Simulation summary

DFT (PBE) gives K3Sb (P63/mmc) (remark: doubtful) a hole mass (harmonic mean over directions) of 1.481 m_e. PBE+D3(BJ) gives ordered AlSe0.75S0.25 (No. 156) a hole mass (harmonic mean over directions) of 0.467 m_e, a shear modulus (Hill average) of 18.77 GPa, a Young's modulus (Hill average) of 46.97 GPa, an elastic constant C11 of 96.76 GPa and an elastic constant C12 of 25.72 GPa.